Calculated properties

H_i near the interface of Si0.5Ge0.5 pseudomorphically grown on Si(001), in the Si0.5Ge0.5, 8.1 Å from interface 1, relaxed at charge +1 with bonds to 1 Ge + 1 Si and at charge -1 with bonds to 1 Si / TASK (remark: one site in one model; shallow levels aren't counted) / thermodynamically stable charge state for E_F at the Si0.5Ge0.5 valence band maximum 1 e / stable charge state at the CBM of Si0.5Ge0.5 -1 e
near-interfacial H_i defect in a heterostructure of HfO2/SiO2 on Si0.5Ge0.5(001) epitaxially strained to Si, 0.3 Å into the Si0.5Ge0.5 from interface 1, the upper (001) face of Si0.5Ge0.5 against SiO2, bonded to 1 Ge + 1 Si at charge +1, bonded to 1 Si at charge -1 / r²SCAN (remark: one site in one model; shallow levels aren't counted) / thermodynamically stable charge state for E_F at the Si0.5Ge0.5 valence band maximum 1 e / stable charge state at the CBM of Si0.5Ge0.5 -1 e
SiO2 on Si0.5Ge0.5(001) with the in-plane lattice parameter of the Si0.5Ge0.5 fixed to that of Si, Si dangling bond (backed by two Si and one Ge, a centre of the Pb family) with B in place of the Si near the interface, at a depth of 0.9 Å in the Si0.5Ge0.5 from interface 1 / HISS (remark: one site in one model; shallow levels aren't counted) / thermodynamically stable charge state for E_F at the Si0.5Ge0.5 valence band maximum 0.00 e / stable charge state at the CBM of Si0.5Ge0.5 -1 e